{"compound": "Nb5Mo4Rh", "space_group": "P4/mmm", "method": "r²SCAN", "first-neighbor distance r(Nb–Mo) [Å]": 2.74, "first-neighbor distance r(Nb–Rh) [Å]": 2.79}
{"compound": "HfNi₁₅Si₄", "space_group": "P4/mmm", "method": "r²SCAN", "first-neighbor distance r(Ni–Si) [Å]": 2.43, "distance between nearest nickel atoms [Å]": 2.44, "first-neighbor distance r(Hf–Ni) [Å]": 2.49}
{"compound": "RbAgFeBr₅", "space_group": "C2/c", "method": "r2SCAN+U+rVV10", "first-neighbor distance r(Fe–Br) [Å]": 2.35, "first-neighbor distance r(Ag–Br) [Å]": 2.54, "first-neighbor distance r(Rb–Br) [Å]": 3.37}
{"compound": "Sr3YSn12", "space_group": "P4/mmm", "method": "r²SCAN", "distance between nearest tin atoms [Å]": 3.32, "first-neighbor distance r(Y–Sn) [Å]": 3.32, "first-neighbor distance r(Sr–Sn) [Å]": 3.40}
{"compound": "Ti₄CuSnC₂", "space_group": "P6̄m2", "method": "r²SCAN", "first-neighbor distance r(Ti–C) [Å]": 2.12, "first-neighbor distance r(Ti–Cu) [Å]": 2.72, "first-neighbor distance r(Ti–Sn) [Å]": 2.95}
{"compound": "Ti₂Cr₂C₃", "space_group": "C2/m", "method": "r²SCAN", "first-neighbor distance r(Cr–C) [Å]": 1.96, "first-neighbor distance r(Ti–C) [Å]": 2.10}
{"compound": "YCo₆As₄", "space_group": "P6̄m2", "method": "r²SCAN", "first-neighbor distance r(Co–As) [Å]": 2.31, "first-neighbor distance r(Y–As) [Å]": 2.87}
{"compound": "Zr₄NiZn₃", "space_group": "P4/mmm", "method": "r²SCAN", "first-neighbor distance r(Zr–Ni) [Å]": 2.79, "first-neighbor distance r(Zr–Zn) [Å]": 2.87}
{"compound": "La₃Mg₄Ge₄", "space_group": "Immm", "method": "r²SCAN", "first-neighbor distance r(Mg–Ge) [Å]": 2.70, "distance between nearest lanthanum atoms [Å]": 3.09, "first-neighbor distance r(La–Ge) [Å]": 3.13}
{"compound": "RhPtZn", "space_group": "Pm", "method": "r²SCAN", "first-neighbor distance r(Pt–Zn) [Å]": 2.59, "first-neighbor distance r(Rh–Zn) [Å]": 2.62}
{"compound": "ordered Ba₀.₄Sr₀.₄Ca₀.₂", "space_group": "Immm", "method": "r²SCAN", "distance between nearest strontium atoms [Å]": 3.85, "first-neighbor distance r(Ba–Sr) [Å]": 4.05, "distance between nearest calcium atoms [Å]": 4.13}
{"compound": "Ce6PaO12", "space_group": "R-3", "method": "r2SCAN+U", "first-neighbor distance r(Pa–O) [Å]": 2.19, "first-neighbor distance r(Ce–O) [Å]": 2.31}